1. KBiO2 [R-3m]: G0W0 with spin-orbit coupling computed band gap 1.74 eV
2. KRbTeSe2 [Cmc2_1, No. 36]: GW (G₀W₀@r2SCAN) computed band gap 1.72 eV
3. cubic perovskite BaMoO3 [Pm-3m]: r²SCAN computed band gap 0.00 eV
4. La2MgIr3 [R-3m]: PBE computed band gap 0.00 eV